tetragonal Ti2FeCo (P4/mmm) by PBEsol+DMFT -> largest long-lived d-shell local moment in the paramagnetic state 0.353 Bohr magnetons, max. instantaneous d moment 1.673 Bohr magnetons, mass enhancement m*/m 1.471